Q: What does ωB97M-V//r²SCAN+rVV10 give for the reaction O-H* + Ir(MeCp)(chd) → O-Ir(MeCp)(chd·H)* (Ir(MeCp)(chd) = (1,3-cyclohexadiene)(methylcyclopentadienyl)iridium) at a full inhibitor layer of (dimethylamino)trimethylsilane (bound by SiMe3(NMe2) + H* → SiC3H9* + C2H7N; 2.8 per nm²) on amorphous SiO2 surface bearing 4.1 OH groups per nm² (lateral cell area: 1.45 nm²) (remark: not checked against measurements; from a constrained structure, not a true saddle; one patch of a glass that a learned potential made; the slab has a lower form)?
A: The ETS relative to the separated reactants is 5.03 eV, the barrier height measured from the adsorbed state is 5.80 eV and the ΔE‡ shift of the TS level by the inhibitor (inhibited − uninhibited, best site on each) is 5.00 eV.

Q: What does optB88-vdW//r²SCAN+rVV10 give for the reaction [C2H5S]* + Ru(tmm)(CO)3 → [C2H5S]Ru(tmm)(CO)2* + CO (Ru(tmm)(CO)3 = tricarbonyl(trimethylenemethane)ruthenium) at a full inhibitor layer of diethyl sulfide (bound by Et2S → C2H5S* + C2H5*; 2.5 per nm²) on bare Ru(0001) (1.57 nm² cell) (remark: not checked against measurements; an unconfirmed saddle)?
A: The ETS relative to the separated reactants is 0.40 eV and the barrier height measured from the adsorbed state is 1.23 eV.

Task: estimate the r²SCAN+rVV10 result for the reaction MoCl5 → MoCl4* + Cl* at a full inhibitor layer of acetic acid (bound by AcOH + OH* → C2H3O2* + H2O; 4.1 per nm²) on amorphous MoO3 surface bearing 4.1 OH groups per square nanometer, a model of the native oxide on Mo metal (lateral cell area: 1.46 nm²) (remark: not checked against measurements; a structure isn't fully relaxed; from a constrained structure, not a true saddle; may be too low, as electrons probably enter the slab's coarsely sampled conduction band; one patch of a glass that a learned potential made; the reference layer relaxed to a lower form; the top may be a constrained point on the way into the layer).
Answer: ETS relative to the separated reactants -0.66 eV and ΔE‡ shift of the TS level by the inhibitor (inhibited − uninhibited, best site on each) 0.12 eV

Task: estimate the r²SCAN+rVV10 result for the reaction Ru(C5H5)* + H2 → RuH* + CpH on amorphous Ta2O5 with 4.7 OH per nm², carrying the product of O-H* + RuCp2 → O-Ru(C5H5)* + CpH (1.27 nm² cell) (remark: not checked against measurements; from a constrained structure, not a true saddle; one patch of a glass that a learned potential made; the reference surface relaxed to a lower form; the slab has a lower form).
Answer: ETS relative to the separated reactants 0.27 eV

Q: What does rev-vdW-DF2//r²SCAN+rVV10 give for the reaction Si(nPr)(OMe)3 → Si(nPr)(OMe)2* + OMe* (Si(nPr)(OMe)3 = trimethoxy(propyl)silane) on OH-covered wurtzite CoO(0001) (5.7 bridging OH/nm²) as a model for the native oxide on Co (lateral cell area: 1.40 nm²) (remark: r2SCAN+rVV10 missed its lab check on barriers; a higher saddle may lie on the way; a lower path may exist; this method nearly closes the oxide's gap)?
A: The ETS relative to the separated reactants is -0.50 eV.

Q: What does HSE06-D3(BJ)//r²SCAN+rVV10 give for the reaction Si-H* + MoOCl4 → Si-MoOCl3* + HCl on Si(100)-(2×1), with one NH2 and one H on each dimer, and every NH2 on the same side of the row (1.18 nm² cell) (remark: r2SCAN+rVV10 missed its lab check on barriers)?
A: The ETS relative to the separated reactants is -0.64 eV.

Q: What does rev-vdW-DF2//r²SCAN+rVV10 give for the reaction O-H* + Hf(NMe2)4 → O-Hf(NMe2)3* + HNMe2 (Hf(NMe2)4 = tetrakis(dimethylamido)hafnium) at a full inhibitor layer of imidazole (bound by imidazole + OH* → C3H3N2* + H2O; 3.3 per nm²) on amorphous HfO2 surface bearing 6.7 OH groups per nm² (lateral cell area: 1.19 nm²) (remark: not checked against measurements; one patch of a glass that a learned potential made)?
A: The ETS relative to the separated reactants is -1.01 eV, the ΔE‡ shift of the TS level by the inhibitor (inhibited − uninhibited, best site on each) is 0.66 eV, the reaction energy from the separated reactants to the adsorbed products is -1.49 eV and the ΔE_rxn (separated reactants → separated products) is -1.78 eV.

Q: What does optB88-vdW//r²SCAN+rVV10 give for the reaction O-H* + HfCl4 → O-HfCl3* + HCl at a full inhibitor layer of 3-hexyne (bound by hexyne + H* → C6H11*; 2.7 per nm²) on a-WO3 surface (4.1 OH nm⁻²) representing the native oxide of tungsten (lateral cell area: 1.46 nm²) (remark: not checked against measurements; from a constrained structure, not a true saddle; one patch of a glass that a learned potential made; the products lie above the transition state)?
A: The ETS relative to the separated reactants is 0.47 eV and the ΔE‡ shift of the TS level by the inhibitor (inhibited − uninhibited, best site on each) is 1.26 eV.

Task: estimate the r²SCAN+rVV10 result for the reaction [C4H9S]* + MoO2Cl2 → Cl* + [C4H9S]MoO2Cl at a full inhibitor layer of butanethiol (bound by BuSH → C4H9S* + ½ H2; 5.7 per nm²) on clean (111) surface of iridium (lateral cell area: 1.59 nm²) (remark: not checked against measurements; from a constrained structure, not a true saddle; the top may be a constrained point on the way into the layer).
Answer: ETS relative to the separated reactants 1.47 eV

Q: What does optB88-vdW//r²SCAN+rVV10 give for the reaction AlCl3 → AlCl2* + Cl* at a full inhibitor layer of aniline (bound by aniline → C6H6N* + ½ H2; 5.4 per nm²) on clean (111) surface of copper (lateral cell area: 1.48 nm²) (remark: not checked against measurements; an inhibitor lifts off the surface, over an unknown barrier; includes a rearrangement of the surface; the top may be a constrained point on the way into the layer)?
A: The ETS relative to the separated reactants is -0.18 eV and the ΔE‡ shift of the TS level by the inhibitor (inhibited − uninhibited, best site on each) is 0.85 eV.

Q: What does HSE06-D3(BJ)//r²SCAN+rVV10 give for the reaction O-H* + Hf(NMe2)4 → O-Hf(NMe2)3* + HNMe2 (Hf(NMe2)4 = tetrakis(dimethylamido)hafnium) at a full inhibitor layer of (dimethylamino)trimethylsilane (bound by SiMe3(NMe2) + H* → SiC3H9* + C2H7N; 2.5 per nm²) on a-Si2N2O with mixed termination (1.7 NH2 + 3.4 OH + 3.4 NH per nm²) (lateral cell area: 1.18 nm²) (remark: not checked against measurements; from a constrained structure, not a true saddle; its edge-sharing tetrahedra may be unusually reactive; one patch of a glass that a learned potential made; the slab has a lower form)?
A: The ETS relative to the separated reactants is 3.42 eV, the barrier height measured from the adsorbed state is 4.13 eV and the ΔE‡ shift of the TS level by the inhibitor (inhibited − uninhibited, best site on each) is 4.87 eV.

Q: What does optB88-vdW//r²SCAN+rVV10 give for the reaction HfCp(OMe)3 → Hf(OMe)3* + C5H5* (HfCp(OMe)3 = (cyclopentadienyl)trimethoxohafnium) on disordered RuO2 on Ru(0001) with an OH density of 3.8 nm⁻² (ruthenium native-oxide model) (lateral cell area: 1.57 nm²) (remark: r2SCAN+rVV10 missed its lab check on barriers; a lower path may exist; its electronic state is in doubt; one patch of a glass that a learned potential made)?
A: The ETS relative to the separated reactants is -0.75 eV.

Q: What does rev-vdW-DF2//r²SCAN+rVV10 give for the reaction [C6H6N]* + SiH3(NSi2H6) → NSi2H6* + [C6H6N]SiH3 at a full inhibitor layer of aniline (bound by aniline → C6H6N* + ½ H2; 4.5 per nm²) on bare TiN(100) (1.78 nm² cell) (remark: not checked against measurements; a higher saddle may lie on the way; other bonds change too; the top may be a constrained point on the way into the layer)?
A: The ETS relative to the separated reactants is 2.65 eV.

Q: What does rev-vdW-DF2//r²SCAN+rVV10 give for the reaction [C3H5O]* + HfCl4 → Cl* + [C3H5O]HfCl3 at a full inhibitor layer of acetone (bound by acetone → C3H5O* + ½ H2; 4.7 per nm²) on clean (110) surface of tungsten (lateral cell area: 1.48 nm²) (remark: not checked against measurements; the top may be a constrained point on the way into the layer)?
A: The ETS relative to the separated reactants is -0.29 eV.

Task: estimate the r²SCAN+rVV10 result for the reaction Al(iBu)3 → C12H26Al* + H* (by C-H scission; Al(iBu)3 = triisobutylaluminium) at a full inhibitor layer of butanethiol (bound by BuSH → C4H9S* + ½ H2; 5.9 per nm²) on clean (110) surface of molybdenum (lateral cell area: 1.54 nm²) (remark: not checked against measurements; from a constrained structure, not a true saddle; the inhibitors move aside, over an unknown barrier).
Answer: ETS relative to the separated reactants 2.83 eV, barrier height measured from the adsorbed state 3.53 eV and ΔE‡ shift of the TS level by the inhibitor (inhibited − uninhibited, best site on each) 5.39 eV

Q: What does optB88-vdW//r²SCAN+rVV10 give for the reaction Mo(CO)6 → Mo(CO)5* + CO at a full inhibitor layer of trimethoxy(phenyl)silane (bound by SiPh(OMe)3 + H* → SiC8H11O2* + CH4O; 1.8 per nm²), less one molecule per cell, on amorphous Al2O3 surface bearing 7.2 OH groups per nm² (lateral cell area: 1.11 nm²) (remark: not checked against measurements; one patch of a glass that a learned potential made; the slab has a lower form)?
A: The ETS relative to the separated reactants is 0.18 eV, the barrier height measured from the adsorbed state is 1.18 eV, the reaction energy from the separated reactants to the adsorbed products is -0.31 eV and the ΔE_rxn (separated reactants → separated products) is -0.21 eV.

Q: What does rev-vdW-DF2//r²SCAN+rVV10 give for the reaction HfCl4 → HfCl3* + Cl* at a full inhibitor layer of butanethiol (bound by BuSH → C4H9S* + ½ H2; 7.0 per nm²) on bare Rh(111) (0.99 nm² cell) (remark: not checked against measurements; a surface atom is drawn up, over an unknown barrier; its electronic state is in doubt; r2SCAN+rVV10's magnetism here may be an artefact; the top may be a constrained point on the way into the layer)?
A: The ETS relative to the separated reactants is 5.35 eV and the ΔE‡ shift of the TS level by the inhibitor (inhibited − uninhibited, best site on each) is 7.28 eV.

Q: What does r²SCAN+rVV10 give for the reaction [C2H5O]* + MoCl5 → Cl* + [C2H5O]MoCl4* at a full inhibitor layer of ethanol (bound by EtOH → C2H5O* + ½ H2; 5.4 per nm²), less one molecule per cell, on clean (0001) surface of cobalt (lateral cell area: 1.47 nm²) (remark: not checked against measurements; from a constrained structure, not a true saddle; the reference layer relaxed to a lower form)?
A: The ETS relative to the separated reactants is -2.60 eV and the barrier height measured from the adsorbed state is 1.26 eV.

Q: What does r²SCAN+rVV10 give for the reaction O-H* + Ru(EtCp)2 → O-Ru(EtCp)* + EtCpH (Ru(EtCp)2 = bis(ethylcyclopentadienyl)ruthenium) at a full inhibitor layer of aniline (bound by aniline + OH* → C6H6N* + H2O; 4.3 per nm²), less one molecule per cell, on amorphous InGaZnO4 surface bearing 6.9 OH groups per nm² (lateral cell area: 1.16 nm²) (remark: not checked against measurements; a spectator ligand has slipped on or left its metal; from a constrained structure, not a true saddle; one patch of a glass that a learned potential made; the slab has a lower form)?
A: The ETS relative to the separated reactants is 2.62 eV and the ΔE‡ shift of the TS level by the inhibitor (inhibited − uninhibited, best site on each) is 2.00 eV.

Q: What does HSE06-D3(BJ)//r²SCAN+rVV10 give for the reaction O-H* + Ru(EtCp)2 → O-Ru(EtCp)* + EtCpH (Ru(EtCp)2 = bis(ethylcyclopentadienyl)ruthenium) at a full inhibitor layer of aniline (bound by aniline + OH* → C6H6N* + H2O; 4.9 per nm²) on wurtzite ZnO(0001) surface hydroxylated with 5.6 OH/nm² at bridging sites (lateral cell area: 1.44 nm²) (remark: not checked against measurements; from a constrained structure, not a true saddle; its electronic state is in doubt; the polar slab has an unscreened field)?
A: The ETS relative to the separated reactants is 10.09 eV, the barrier height measured from the adsorbed state is 10.90 eV and the ΔE‡ shift of the TS level by the inhibitor (inhibited − uninhibited, best site on each) is 9.12 eV.

Task: estimate the r²SCAN+rVV10 result for the reaction O-H* + HfCl4 → O-HfCl3* + HCl on (3 OH + 1 H2O) per 4 top Ga atoms on GaN(0001) (lateral cell area: 1.05 nm²) (remark: this method missed its lab check on barriers; a lower path may exist; other bonds change too; the polar slab has an unscreened field; the slab has a lower form).
Answer: ETS relative to the separated reactants -1.81 eV and largest barrier from a minimum on the path itself 0.47 eV

Q: What does r²SCAN+rVV10 give for the reaction Ru(cymene)(chd) → Ru(chd)* + cymene* (Ru(cymene)(chd) = (1,3-cyclohexadiene)(p-cymene)ruthenium) on clean (111) surface of platinum (lateral cell area: 1.07 nm²) (remark: this method missed its lab check on barriers; from a constrained structure, not a true saddle; its electronic state is in doubt)?
A: The ETS relative to the separated reactants is -2.86 eV.